PBEsol gives Sr3FeCu2O6 (C2/m) a net magnetization of 0.28 μB per atom.
PBEsol+SOC predicts that Ag<sub>2</sub>FeBr<sub>4</sub> (Cmmm) has a net magnetization of 0.57 μB per atom.
HISS gives VWO<sub>5</sub> (Amm2) (cell parameters taken from RuWO<sub>5</sub>) a net magnetization of 0.14 μB per atom.
rVV10 gives CaMgVI<sub>6</sub> (P312) (+2% equibiaxial strain in (0001), other strain components zero) a net magnetization of 0.33 μB per atom.
HISS gives Ti<sub>2</sub>Co (I4/mmm) a net magnetization of 0.15 μB per atom.
HSE06 gives TaVGe (P-62m) a net magnetization of 0.45 μB per atom.
LDA predicts that NbIrTiAl (F-43m) (remark: not the ground state) has a net magnetization of 0.30 μB per atom.
BLYP gives IrPdO<sub>4</sub> (Cmmm) (+2.25% equibiaxial strain in (001), other strain components zero) a net magnetization of 0.05 μB per atom.